Computed values

compound, system, theory, remark, log10[k(250 °C)/s⁻¹] for the adsorbed precursor state reacting
amorphous SiO2 with 4.1 OH per nm², "reaction O-[C5H13O2Si]* + HfCl4 → O-HfCl3* + [C5H13O2Si]Cl at a full inhibitor layer of trimethoxy(propyl)silane (bound by Si(nPr)(OMe)3 + H* → SiC5H13O2* + CH4O; 2.8 per nm²), 1.45 nm² cell, gas at 10 Pa", transition-state theory on rev-vdW-DF2//r2SCAN+rVV10, not checked against measurements; one patch of a glass that a learned potential made; the slab has a lower form; with estimated vibrations, -14.2